Calculated properties

DFT (PBEsol) gives cubic CdMg3O4 (space group Pm-3m) (+1% (110) biaxial strain) (remark: without LO-TO splitting) a highest optical phonon frequency at Γ of 563 1/cm. PET-OMat-S+D3(BJ) (machine-learned potential) gives orthorhombic AlAsGaIn2Sb3 (space group Amm2) (remark: without LO-TO splitting) a highest optical phonon frequency at Γ of 300 1/cm. PET-MAD-S 1.6 (machine-learned potential) predicts that monoclinic C4NbTa2Ti (space group C2/m) (remark: without LO-TO splitting) has a highest optical phonon frequency at Γ of 670 1/cm. DFT (PBE) predicts that AuAg2In (space group P3m1) (remark: without LO-TO splitting) has a highest optical phonon frequency at Γ of 148 1/cm.